K2Li2SeTe (P4mm) by TPSSh => calculated bandgap 3.24 eV
Al1 Ba1 (No. 139) by HSE06 => calculated bandgap 0.00 eV
hexagonal Re$_2$Se$_3$Te (P-6m2) by rMS-RPBEl => calculated bandgap 0.00 eV
Mg1 Sr5 (No. 155) by HSE12 => calculated bandgap 0.00 eV
C1 Nb1 Si1 Zr1 (No. 186), on the lattice of ZrNbAlC by HSEsol+SOC => calculated bandgap 0.00 eV
Hf1 O2 (No. 12) by OFR2 => calculated bandgap 4.59 eV [observed: Hf1 O2 (amorphous): band gap = 5.7 eV (electron energy loss spectroscopy)]
Hf1 Pd3 Zn2 (No. 123) by HSE06 => calculated bandgap 0.00 eV
Al1 Ge1 Mn2 (No. 107), +2% uniaxial strain along [110] by r2SCAN+rVV10 => calculated bandgap 0.00 eV
SrSn2SbAs (C2/m) by r²SCAN => calculated bandgap 0.00 eV
Pb4Sn2S2Te3Se (C2) by HSE12 => calculated bandgap 0.75 eV
F6 Fe1 Rh1 (No. 148) by LDA => calculated bandgap 0.34 eV
Ni1 Ti2 (No. 140), on the lattice of Hf2Ni by HSE12s => calculated bandgap 0.00 eV
At2 Zn1 (No. 15) by optB86b-vdW => calculated bandgap 1.96 eV
Zn4Sn3GeN8 (P1), at 15 GPa by AM05 => calculated bandgap 0.86 eV
Al1 Nb1 Rh2 (No. 123) by WC+SOC => calculated bandgap 0.00 eV
Al7 Ir1 (No. 65) by HSE12 => calculated bandgap 0.00 eV
Si5 Tl6 (No. 167) by LDA => calculated bandgap 0.00 eV
ordered ZnS<sub>0.5</sub>Te<sub>0.5</sub> (No. 156) by optB88-vdW => calculated bandgap 0.16 eV [observed: ZnS0.5Te0.5 (alloy): band gap = 2.36 eV]
hexagonal WC (P-6m2), +1.6% uniaxial strain along [0001] by rev-vdW-DF2 => calculated bandgap 0.00 eV [observed: unstrained WC (P-6m2): band gap = 0 eV (a metal, no gap)]
W2TiSiC4 (P3m1), -1% biaxial strain in the (0001) plane by HISS => calculated bandgap 0.00 eV
Ge1 In2 Mg1 N4 (No. 121) by HISS+SOC => calculated bandgap 2.67 eV
SnSiC (Cm), on the lattice of GeSiC by HSE06 => calculated bandgap 0.00 eV
Br1 Cl2 I3 Y2 (No. 1) by HISS => calculated bandgap 4.61 eV
As1 La1 O6 Ra2 (No. 225) by HSE06 => calculated bandgap 5.41 eV